Simulation summary

## sapphire (alumina), La atom occupying an Al lattice site adjacent to a C atom occupying an O lattice site (La_Al–C_O), +1 charge state, S = 1/2, symmetry close to C1
HSE06 results
remark: this charge is never the stable one
total spin population on the Al atoms: 0.11 electrons
total spin population on the C atoms: 0.60 electrons
total spin population on the La atoms: 0.01 electrons
total spin population on the O atoms: 0.28 electrons

## 2H-aluminum nitride, Zn atom occupying an Al lattice site adjacent to a Ge atom occupying an Al lattice site (Zn_Al–Ge_Al), +1 charge state, S = 1/2, symmetry close to C1
r2SCAN on HSE06 geometries results
total spin population on the Al atoms: 0.00 electrons
total spin population on the Ge atoms: 0.00 electrons
total spin population on the N atoms: 0.94 electrons
total spin population on the Zn atoms: 0.06 electrons